First-principles data

At the RPBE//r2SCAN+rVV10 level, the removal of one surface atom as SiH4(g) on 4H-SiC(000-1) with one H per top C atom, after an uptake of 4.1 H nm⁻² (A = 0.98 nm² per surface cell) (remark: not checked against measurements; a rebuilt layer, which a real surface needn't reach; an upper bound; on the hexagonally stacked one of this polytype's two terraces) shows a minimum removal energy over the sites sampled, any ligands coming from the surface of 4.32 eV.

According to DFT (PBEsol), perovskite CaTiO3 with 2 Na for Ca and 1 O vacancy in 8 formula units (lowest arrangement found, stress-free, space group P1, pseudocubic axes a ≤ b ≤ c) (remark: not checked against measurements; the perovskite cell's tilts and polarity may come from its cation order; includes local shifts around the defects) has a mean Ti polar displacement along the a axis of 0.036 Å, a mean Ti polar displacement ⟨u_b⟩ of 0.091 Å and a mean polar displacement Δ_Ti along c of 0.012 Å.

At the harmonic transition-state theory on RPBE//rev-vdW-DF2 level, the NH3* → NH2* + H* step on the (111) facet of Ir precovered with 1.9 hfac per nm² (1.61 nm² cell, hfac: hexafluoroacetylacetonate) shows a base-10 logarithm of the forward reaction rate constant in s⁻¹ at 200 °C of -1.9, a base-10 logarithm of the forward reaction rate constant in s⁻¹ at 300 °C of 0.7 and a base-10 logarithm of the forward reaction rate constant in s⁻¹ at 400 °C of 2.6.

According to r2SCAN+rVV10, the reaction O-H* + Ti(NMe2)4 → O-Ti(NMe2)3* + HNMe2 (first ligand exchange) on hydroxylated bixbyite Y2O3(111), with 3.1 bridging OH per nm² (1.94 nm² cell) (remark: not checked against measurements; other bonds change too) has an adsorption energy before reaction, E(adsorbed) − E(separated) of -2.27 eV.

At the HISS level, an O vacancy near the interface of amorphous ZrO2 on amorphous Al2O3 (3.2 Å into the amorphous ZrO2 from interface 1, at a site bonded to 3 Zr, Fermi level at the VBM of amorphous ZrO2, against O2 molecules) (remark: one site in one model; not checked against measurements) shows an E_f (q = +1) of 1.16 eV and an E_f (q = 0) of 6.17 eV.

At the r2SCAN with a full core hole level, an O atom (neighbours Ga at 1.87 Å (which has 4 O), Ga at 2.04 Å (6 O), In at 2.08 Å (5 O)) in a-InGaZnO (In:Ga:Zn = 1:4:1) (non-defective cell, melt-quench realization 2, spectrum broadened by 1 eV, photon energies calibrated using the experimental ZnO peak) (remark: such values missed their lab check; a learned potential made the glass) shows a photon energy at which the O K-edge absorption cross section first reaches 0.25 Mb of 531.97 eV, an O K-edge XAS centroid (528–548 eV) of 538.49 eV, an energy position of peak 1 of 3 in the O K-edge X-ray absorption near-edge structure of 535.4 eV, an energy of the 2nd of 3 peaks in the O K-edge XANES of 539.0 eV and an energy of the 3rd of 3 absorption maxima at the oxygen K edge of 543.9 eV.

At the rev-vdW-DF2 level, the band of the Hf-N stretch of N bonded to two C and Hf (the highest in wavenumber of 3 such; one mode per cell) at the reacting site after the step O-H* + Hf(NEtMe)4 → O-Hf(NEtMe)3* + HNEtMe on SiO2 (amorphous, surface OH: 4.1 nm⁻²) (A_cell = 1.5 nm²) (remark: one small patch, and a learned potential made the glass; the product may have lower forms) shows a mean bond distance of the stretching bonds of 2.010 Å.

At the RPBE ΔSCF on r2SCAN+rVV10 geometries level, a C atom (in C3NiO3; bonded to O and Ni) of the adsorbed product of the step Ni(CO)4 → Ni(CO)3* + CO* on bare W(110) (coverage 0.88 per nm²) (remark: not checked against measurements; the product may have lower forms) shows a C 1s CLS with the bare substrate's work function added, vs. gaseous Ni(CO)4 (C site bonded to O and Ni) of -3.19 eV.

According to DD-PBE0 on HSE06 geometries, an Al monovacancy paired with Mg substituting for Al (V_Al–Mg_Al) in theta-Al2O3 (charge -1, spin 3/2, on the Al site with 4 O at a mean 1.77 Å and the Al site with 6 O at a mean 1.93 Å, about Cs symmetry, nucleus: Al with 6 O at 1.80 to 1.99 Å, part of the defect, 6.25 Å from the atom with the most spin) (remark: the ground state is unsure) has a ²⁷Al quadrupolar coupling constant of -7.19 MHz and a site spin magnetisation (Voronoi-cell integration) of -0.003 electrons.

According to HSE06 on r2SCAN geometries, an O atom (bonded to 3 In at 2.04 to 2.15 Å) in amorphous In-Zn oxide (In:Zn = 2:1) (defect-free, quenched sample 6) (remark: such values missed their lab check; a learned potential made the glass) has a ¹⁷O quadrupole coupling constant (C_Q) of 6.29 MHz.

At the transition-state theory on r2SCAN+rVV10 with PBEsol's prefactor level, a single Zn adatom at a B step (with a triangular microfacet) of Pd(111) (remark: this method missed its lab check on barriers; the slab's magnetism may be an artefact; only a scale, as the barrier is under 3 kT) shows a terrace diffusion hop rate per path at 250 °C of 1.1e+11 s⁻¹ and a terrace diffusion hop rate per path at 400 °C of 2.1e+11 s⁻¹.

At the r2SCAN+rVV10//rev-vdW-DF2 level, the elementary step cyclo[CH2CH2CH2CH2CH2CH2CH2CH2]* → cyclo[CH2CH2CH2CH2CH2CH2CH2CH]* + H* on the Al/Cu-terminated θ-CuAl2(101) surface (remark: the same calculation in rev-vdW-DF2 missed its lab check) shows an E_TS − E_IS, with the adsorbed reactant as initial state of 1.45 eV and a transition-state energy referenced to the vapor-phase reactant of 0.95 eV.